Computed values

Calculations on Zr4PdAg in Cmmm with optPBE-vdW yield a D(E) averaged from about 0.2 eV below to about 0.2 eV above EF of 0.531 states/eV per atom. With PET-OMat-S (machine-learned potential), we obtain for In6Al2Sb5As3 in Cm a Hill shear modulus of 22.97 GPa, a Hill Young's modulus EH of 58.61 GPa, a Poisson's ratio (Voigt–Reuss–Hill average) of 0.276, a HV (empirical estimate) of 3.468 GPa, an isotropic aggregate VP of 3.817 km s⁻¹ and a polycrystalline shear wave velocity of 2.123 km s⁻¹.